Simulation summary

Cr3 Ga1 S6 (space group R3) | DFT-r2SCAN | net magnetization 0.9 μB per atom
Lu1 Pb1 Pt1 (space group F4̄3m) | DFT-r2SCAN | net magnetization 0.0 μB per atom
F4 Li2 Zn1 (space group R3̄) | DFT-r2SCAN | net magnetization 0.0 μB per atom
Ba1 H2 O4 (space group Pccn) | DFT-r2SCAN | net magnetization 0.0 μB per atom
I4 Nb1 Zr1 (space group Cm) | PBE+D3 | net magnetization 0.0 μB per atom
Ba1 Li1 P1 (space group P6₃/mmc) | r2SCAN+rVV10 | net magnetization 0.0 μB per atom
InGaSi2Te6 (space group R3) | r2SCAN+rVV10 | net magnetization 0.0 μB per atom
Tl4Al3Ge3O12Cl (space group P3) | DFT-r2SCAN | net magnetization 0.0 μB per atom
Na3Ir4Ge4 (space group I-43m) | DFT-r2SCAN | net magnetization 0.0 μB per atom
Eu1 F6 K1 Sn1 (space group P6̄) | r2SCAN+rVV10 (remark: the magnetic order is undecided) | net magnetization 0.7 μB per atom
Ge1 Ir3 Mg2 (space group P6₃/mmc) | DFT-r2SCAN | net magnetization 0.0 μB per atom
Ca1 In4 Pd1 (space group Cmcm) | DFT-r2SCAN | net magnetization 0.0 μB per atom
B4 Nb1 V1 (space group P6/mmm) | DFT-r2SCAN | net magnetization 0.0 μB per atom
Ge1 Ni2 Sr1 (space group R3̄m) | DFT-r2SCAN | net magnetization 0.0 μB per atom
Al2 Li1 Ti1 (space group I4/mmm) | DFT-r2SCAN | net magnetization 0.0 μB per atom
Bi2 Pd2 Sr1 (space group P2₁/m) | r2SCAN+rVV10 | net magnetization 0.0 μB per atom